Calculated properties

ordered NaZn0.5Hg0.5H3 (Fm-3m, cubic) by PET-MAD-S 1.6 (machine-learned potential) (remark: doubtful: the cell and its end members may not have kept one structure) -> enthalpy of mixing ΔH_mix from the Pm-3m end members NaZnH3 and NaHgH3 5.823 meV/atom